AgV2(P2O7)2 (P-1), (01-1) surface, ending in O over Ag, P and O / DFT (r2SCAN) / WF: 5.40 eV